Computed values

Within PBEsol, wurtzite-type Al0.75Sc0.25N substituted with zinc on 6.25% of the cation sites and compensating nitrogen vacancies on 2.08% of the nitrogen sites (fully relaxed, single Al33Sc12Zn3N47 SQS) is found to have a longitudinal sound speed along c at open circuit of 8.63 km/s.